Formula, Symmetry, System, Functional, Remark, Resistivity at 300 K [μΩ cm]
GaNbY, P4/nmm, at the lattice parameters of YNbSi, DFT-PBEsol, -, 35.0
CHfSbTa, P-6m2, -, DFT (r2SCAN), -, 24.2
Ga6NbTi, P4/mmm, -, DFT (r2SCAN), -, 16.4
HfV4Mo3, P4/mmm, -, DFT-PBEsol, -, 25.5
Al2InLaSi, I4mm, -, DFT-PBEsol, -, 32.9
AsGeHf, P4/nmm, -, DFT-PBEsol, -, 18.5
AlGe2La, P-3m1, -, DFT (r2SCAN), -, 102.5
Ag6AlCd, P4/mmm, -, DFT-PBEsol, -, 5.4
Ta2TiW3, P2/m, -, DFT (r2SCAN), -, 13.7
BTaW, Cmcm, -, DFT (r2SCAN), -, 13.2
Al5Cu3, P-6m2, -, DFT-PBEsol, -, 8.6
Ba2InAl3, Cm, -, DFT-PBEsol, doubtful, 36.1